Calculated properties

amorphous InGaZnO4 with 6.9 OH per nm², surface O atom (bonded to Ga, and to Ta of the adsorbate; 0.3 Å above the adsorbate-free surface's top heavy atom) beside the adsorbed product of the step O-TaCl4* + H2O → O-TaCl3(OH)* + HCl (earlier: TaCl5 binds at O-H and loses Cl as HCl), coverage 0.86 per nm² / r²SCAN+rVV10 (remark: one small patch, and a learned potential made the glass; the surface is metastable, as it has a lower form; the product may have lower forms) / internuclear distance of the oxygen-gallium bond 1.81 Å / O–Ta bond length to the adsorbate 1.82 Å